{"formula": "FeCo4Al3", "sg": "#123", "xc": "r2SCAN", "formation energy [eV/atom]": -0.4}
{"formula": "In2AlSb3(110) slab", "sg": "#119", "xc": "r²SCAN+rVV10", "surface energy [J/m2]": 0.8}